sinoite (disilicon dinitride oxide), +3% biaxial strain in the (010) plane
functional: DFT (r2SCAN)
hole mass (harmonic mean over directions): 1.931 m_e

Co2K2O3 [P21/c]
functional: PBE+U
lattice constant a: 5.916 Å
lattice constant b: 6.184 Å
lattice constant c: 6.503 Å
β of the conventional cell: 115.7 °